First-principles data

r²SCAN+rVV10 run on (001) superlattice composed of the perovskites SrTiO3 and LaAlO3, 1 and 1 cation planes in turn, stress-free (remark: not checked against measurements) finished: energy relative to 0.5 perovskite SrTiO3 + 0.5 perovskite LaAlO3 = 40.5 meV per formula unit